Simulation summary

When a neutral gallium monovacancy (next to 2 Ga and 6 Mn) in Mn₆Ga₅ (P6₃/mmc, #194) (periodic cell with 44 atoms) is calculated with r²SCAN+rVV10, the density of states within about 0.4 eV of the Fermi level is 0.593 states/eV per atom, the spin polarisation near the Fermi level is -40.64 % and the largest spin moment on one atom is 3.752 μB.